Task: estimate the r2SCAN meta-GGA result for the (11-20) face of AgCrTe2 (R-3m, #166) (7.9 Å film).
Answer: mean distance to the nearest neighbour 2.664 Å, distance between the film's outermost nuclei 6.065 Å and shortest distance between two atoms 2.635 Å

Q: What does r2SCAN+SOC give for PdAgF4 (P2_1/c, #14) (remark: doubtful: it includes the strain energy of another functional's geometry)?
A: The formation energy is -1.40 eV/atom.

Task: estimate the DFT (PBEsol) result for an Au_Ni center in BaNiO2 (Cmcm, #63) (1 in 8) (remark: doubtful).
Answer: substitution energy 2.55 eV

Q: What does r2SCAN meta-GGA give for a neutral Al_As center (site 2 of 4) in In4Al3As4Sb3 (Cm, #8) (42-atom cell)?
A: The mean outward shift of the defect site's first shell of neighbours is -0.013 Å and the largest shift of a host atom is 0.057 Å.

Task: estimate the PET-OMAD-S (machine-learned potential) result for the (110) face of Sc3CP (Cmcm, #63) (6.6 Å film).
Answer: surface energy 1.71 J/m2

Task: estimate the HISS result for CsClF (I4/mmm, #139) (remark: doubtful).
Answer: hole mass (harmonic mean over directions) 5.292 m_e

Q: What does HISS+SOC give for the (100) surface of HfNiGe2 (P4/nmm) (3.8 Å film)?
A: The work function is 4.66 eV.

Q: What does MS-B86bl give for the (110) face of Mg3PtPd2 (P4/mmm, #123) (12.7 Å film)?
A: The work function is 3.98 eV.